DFT results

1. gas-phase dissociation SiH2MeCl⁺ → SiHMeCl⁺ + H: ωB97M-V//ωB97X-D3(BJ) (remark: not checked against measurements) dissociation energy at 0 K 0.60 eV
2. ZrO2:(Al,Ta) in the polar Pca2₁ phase, on 6.25% and 6.25% of cation sites respectively, biaxially strained (0%) (001) film, one Zr28Al2Ta2O64 special quasi-random supercell, monodomain state, direction 1 the long axis and direction 3 the polar axis, with P measured from fluorite: PBEsol (remark: not checked against measurements) piezoelectric constant e33 -1.67 C/m², piezoelectric constant e31 -2.23 C/m², piezoelectric constant e32 -2.01 C/m², piezoelectric constant e15 -0.36 C/m², piezoelectric constant e24 0.86 C/m²
3. free-standing (001)-oriented anatase TiO2 film (I41/amd, 6 cation layers thick), 2×2 slab model with a 57 Å² cross section, 8 H2O added to each of its two faces: r2SCAN+rVV10 (remark: this method missed its lab check) surface energy (mean of both faces, relative to the crystal and free H2O at 0 K) -0.95 J/m2, energy change from the bare film (per H2O taken up, negative if favorable) -1.026 eV
4. Si–O bond scission by the OH⁻ ion in water for the SiH(OSiH3)2–OSiH3 cluster model of hydrogen silsesquioxane (HSQ), with 3 extra explicit water molecules and 1 M etchant, via an associative route: ωB97M-V/SMD//B3LYP-D4 (remark: this method missed its lab check) gas-phase electronic part of the Gibbs energy barrier at 25 °C -75.1 kJ/mol, continuum solvation part of the Gibbs energy barrier at 25 °C 51.1 kJ/mol, zero-point part of the Gibbs energy barrier at 25 °C 3.4 kJ/mol, thermal enthalpy part of the Gibbs energy barrier at 25 °C -2.9 kJ/mol, entropic (-TΔS) part of the Gibbs energy barrier at 25 °C 62.3 kJ/mol
5. amorphous In-Zn oxide (In:Zn = 1:1), O atom (bonded to 2 In and 2 Zn; 3.34 Å from the defect) at interstitial H (charge -1; as a hydroxyl; nearest metals In at 2.6 Å, Zn at 2.6 Å, In at 2.6 Å, Zn at 2.7 Å and In at 2.9 Å): HSE06 on r2SCAN geometries (remark: such values missed their lab check; a learned potential made the glass; it may ionize in a larger cell; metals trap two of the electrons, and in HSE06 such forms are almost never as stable as charge +1) quadrupole coupling C_Q of ¹⁷O 1.30 MHz
6. Mg-doped wurtzite ZnO with Mg on 66.7% of cation sites, (0001) layer under equibiaxial strain of -2%, one Mg32Zn16O48 special quasi-random cell, domain-wall-free polarity inversion through the h-BN-like layered structure: r2SCAN+rVV10 (remark: this method missed its lab check; real films switch at far lower fields) intrinsic coercive field from the path's steepest slope (forward) 32.5 MV/cm, intrinsic coercive field from the path's steepest slope (backward) 32.5 MV/cm
7. amorphous BN with sp² bonding, one Ne atom, diffusion bottleneck of a single cell, in an B7N7 ring, centered 1.63 Å from the closest atom of the guest-free glass, closest contact d(Ne–N) = 2.33 Å: PBE0-D3(BJ) on r2SCAN+rVV10 geometries (remark: not checked against measurements; the glass is a bond-switching model; bonds of the glass change) barrier to permeation (highest point of the easiest path through the glass, relative to the free gas) 1.72 eV, barrier to diffusion (highest point of the easiest path through the glass, relative to the lowest site) 1.81 eV
8. Sn substituting for Hf in free-standing monolayer 1T-HfSe2: HSE06 (remark: a charge is only barely stable; such values missed their lab check) transition level above valence band (-1/-2) 1.34 eV, transition level below conduction band (-1/-2) 0.02 eV, transition level relative to the vacuum level (-1/-2) -4.79 eV
9. the gas-phase oxidative addition MoCp2 + H2O → MoHCp2(OH): ωB97X-D3(BJ) O-H distance (broken bond, in the product) 2.42 Å, O-H Mayer bond order (broken bond, in the product) 0.00, Mo-O distance (new bond in the product) 2.04 Å, Mo-O Mayer bond order (new bond in the product) 0.85, Mo-H distance (new bond in the product) 1.66 Å, Mo-H Mayer bond order (new bond in the product) 0.84
10. gaseous CH3C(O)CHC(CH2)OH: ωB97M-V//ωB97X-D3(BJ) (remark: not checked against measurements) adiabatic electron affinity 2.06 eV
11. bixbyite In2O3 in Ia-3, interstitial H next to interstitial O, in its lowest form at each charge: HSE06 (remark: not checked against measurements) relaxation volume (charge -1, Fermi level at the valence band top) 12.1 Å³, relaxation volume (charge -1, Fermi level at the conduction band bottom) 6.1 Å³, slope of the formation energy with tensile biaxial strain in the (001) plane (charge -1, Fermi level at the valence band top) -132 meV/%, slope of the formation energy with tensile strain under uniaxial stress along [110] (charge -1, Fermi level at the valence band top, minimum over orientations) -77 meV/%, slope of the formation energy with tensile strain under uniaxial stress along [110] (charge -1, Fermi level at the valence band top, maximum over orientations) -12 meV/%
12. the transition state of the gas-phase abstraction SiH(CH3)3 + O → Si(CH3)3 + OH, triplet path: ωB97X-D3(BJ) Si-H distance (breaking bond) 1.58 Å, Si-H Mayer bond order (breaking bond) 0.70, O-H distance (forming bond) 1.47 Å, O-H Mayer bond order (forming bond) 0.28
13. RuAl in #221, dissolved Ni, rich limits from the elemental reference phases or the onset of spontaneous vacancy formation, neglecting secondary compound phases: PBEsol on r2SCAN geometries (remark: the same calculation in r2SCAN missed its lab check) equilibrium activation energy of diffusion by Ru vacancies, from its most stable site (Ru-rich) 4.11 eV, equilibrium activation energy of diffusion by Ru vacancies, from its most stable site (Al-rich) 2.86 eV
14. one Sc atom filling a single Mo vacancy 3.1 Å beneath the Si-terminated (112) facet of tetragonal-phase MoSi2: BEEF-vdW on rescaled rev-vdW-DF2 geometries (remark: the same calculation in rev-vdW-DF2 missed its lab check on pure metals) substitution energy (Sc taken from solid Sc, Mo returned to solid Mo) 0.72 eV, segregation energy (from the like site 5.0 Å deep, negative if this site is favored) -0.75 eV
15. TiN(111), with a full layer of O in the places of the next N, after adsorbing 3.2 Cl per nm², reaction Cl(g) → Cl(surface), surface area of 0.93 nm² per cell: rev-vdW-DF2//r2SCAN+rVV10 (remark: not checked against measurements; a rebuilt layer, which a real surface needn't reach) mean reaction energy (from zero up to this coverage) -3.34 eV
16. HfZrO4 in Pc, W on Hf's site, net spin 2 μB at charge -2 and 1 μB at charge -3: HISS (remark: one charge is never the lowest (negative U); this method missed its lab check) transition level above valence band (-2/-3) 5.88 eV, transition level below conduction band (-2/-3) 0.61 eV
17. Mg and Hf co-doped wurtzite AlN (8.33% and 8.33% of cation sites, respectively), film orientation (0001), -3% biaxial strain, Al40Mg4Hf4N48 simulation cell, one quasi-random structure: r2SCAN+rVV10 effective coordination number of N 3.9, mean bond length of N 1.887 Å
18. bare bixbyite Y2O3(111), reaction Y* + Al(CH3)3(g) → [1 Al in Y's place]* + Y(CH3)3(g) at a top Y atom (originally bonded to 5 O), 1.94 nm² cell: HSE06-D3(BJ)//r2SCAN+rVV10 (remark: not checked against measurements) reaction energy of the conversion 3.67 eV
19. isolated slab with 5 metal-atom layers built from bulk ferroelectric Pca21 HfO2 in the (111) orientation, polar c axis, OH⁻ groups added to the positive face and H⁺ ions to the negative face, 2 of each per 45 Å² surface cell: PBEsol on r2SCAN+rVV10 geometries (remark: not checked against measurements) energy of the crystal that it was cut from relative to the bulk monoclinic (P21/c) phase 60.0 meV per cation
20. gas-phase reaction ZnH(OH) → ZnH + OH: ωB97M(2)//PBE0-D3(BJ) (remark: not checked against measurements) bond dissociation enthalpy at 298 K 434.3 kJ/mol
21. gas-phase dissociative electron attachment e⁻ + GaMe2(OMe) → GaMe(OMe) + CH3⁻: ωB97M-V//ωB97X-D3(BJ) (remark: not checked against measurements) thermochemical threshold energy at 0 K 3.14 eV
22. reaction chain-C6* → CCCCC* + C* on Al/Sc-terminated Al3Sc(111), chain-C6: a chain of bare carbon atoms: r2SCAN+rVV10//rev-vdW-DF2 (remark: not checked against measurements; an adsorbed atom has sunk below the surface) reaction energy (each species adsorbed separately) -0.43 eV
23. Si in Fd-3m, Sn on Si's site at the Frank partial of interstitial type, Burgers vector 1/3⟨111⟩, line along ⟨110⟩, fault plane (111), core structure: 5/7 ring, with every atom fourfold, one defect per 15.4 Å of line: r2SCAN (remark: this method missed its lab check) binding energy to the dislocation (positive if they attract, charge 0) 0.68 eV
24. GaN, V_{N}–O_{N} complex, charge 0, atom: O with 4 Ga at 1.93 to 2.20 Å, part of the defect: HSE06 ΔSCF on r2SCAN geometries (remark: such values missed their lab check) core-level O 1s binding-energy shift (relative to O on N's site at charge +1) -1.11 eV
25. gas-phase dissociative ionization e⁻ + Hf(OMe)4(PH3) → Hf(OMe)4⁺ + PH3 + 2 e⁻: PBE0-D3(BJ)//ωB97X-D3(BJ) (remark: not checked against measurements) thermochemical threshold energy at 0 K 9.05 eV
26. free-standing monolayer 1H-MoS2 with one Mo vacancy, in a periodic sheet of 80 atoms: HSE06+rVV10 on r2SCAN+rVV10 geometries highest filled level relative to the vacuum -6.27 eV, lowest empty level relative to the vacuum -5.38 eV
27. hydroxylated wurtzite ZnO(0001), with 5.6 bridging OH per nm², surface O atom (bonded to H and 2 Zn; donating an H bond to O; 0.2 Å above the adsorbate-free surface's top heavy atom; one of 2 alike) beside the adsorbed product of the step O-ZnEt* + H2O → O-Zn(OH)* + C2H6 (earlier: ZnEt2 binds at O-H and loses Et as C2H6), coverage 0.92 per nm²: r2SCAN ΔSCF on r2SCAN+rVV10 geometries (remark: its lab check passed, but had no case like this; the slab has an unscreened polarization field; the product may have lower forms) final-state (screening) part of the O 1s shift (relative to the substrate's own line) 0.95 eV
28. tetragonal (P42/nmc) Hf0.5Zr0.5O2 with La on 12.5% of the cation sites and compensating vacancies on 3.12% of the O sites, clamped to the polar phase's (001) plane at +2% biaxial strain, in its own lowest orientation, one quasi-random Hf14Zr14La4O62 cell: LDA (remark: the same calculation in r2SCAN+rVV10 missed its lab check; the tetragonal cell is distorted, and is tetragonal only on average) mean static permittivity (at fixed strain) 31.6, static permittivity normal to the film (at fixed strain, with its fourfold axis in the film's plane) 33.6, lowest principal static permittivity (at fixed strain) 28.1, middle principal static permittivity (at fixed strain) 32.7, highest principal static permittivity (at fixed strain) 34.0
29. CH3CHCHC on the Al/Ni-terminated (110) surface of NiAl: optB88-vdW//rev-vdW-DF2 (remark: the same calculation in rev-vdW-DF2 missed its lab check) formation energy (against CH4(g) and H2(g)) 4.34 eV
30. CH2N adsorbed on W(110): optB88-vdW//rev-vdW-DF2 (remark: the same calculation in rev-vdW-DF2 missed its lab check) formation energy (against CH4(g), NH3(g) and H2(g)) -0.30 eV
31. intralayer O interstitial in free-standing monolayer 2H-MoTe2: HSE06 (remark: such values missed their lab check) transition level above valence band (+1/0) -0.06 eV, transition level below conduction band (+1/0) 1.63 eV, transition level relative to the vacuum level (+1/0) -5.27 eV
32. gas-phase reaction B(NEt2)3 → B(NHEt)(NEt2)2 + C2H4: CCSD(T)//PBE0-D3(BJ) (remark: not checked against measurements) reaction enthalpy at 298 K 70.3 kJ/mol